SrTa2V2O11 (space group Cm), Zr substituting for V (site 2 of 2), 1 in 4 / BLYP (remark: doubtful: it includes the strain energy of another functional's geometry) / substitution energy 0.43 eV
YRh2Sn (space group P63/mmc), In substituting for Sn, 1 in 8 / PET-OMAD-S (machine-learned potential) / substitution energy 0.63 eV
tetragonal Pt3Al (space group P4/mbm), Al-site Bi, 1 in every 8 substituted / DFT (r2SCAN) / substitution energy 3.20 eV
cubic Mg4As3 (space group I-43d), Ag replacing Mg (Ag_Mg), substitution level 1/16 / PET-OMat-S (machine-learned potential) / substitution energy 1.34 eV
rhombohedral Sc4Ir3 (space group R-3m), La replacing Sc (La_Sc) (7-fold site), substitution level 1/16 / SG4 (remark: doubtful: it includes the strain energy of another functional's geometry) / substitution energy 1.12 eV
cubic CaSiO3 perovskite, Re replacing Si (Re_Si), substitution level 1/8 / DFT (LDA) / substitution energy 6.34 eV
monoclinic Nb2Tl5S4Br9 (space group C2/m), In replacing Tl (In_Tl) (6-fold site), substitution level 1/10 / DFT-PBEsol / substitution energy 0.41 eV
ZrNbB2 (space group C2), N substituting for B (9-fold site), 1 in 14 / DFT-PBEsol / substitution energy 0.71 eV